Computed values

With vdW-DF2, we obtain for IST (Immm, No. 71) an average volume per atom of 35 Å³ per atom.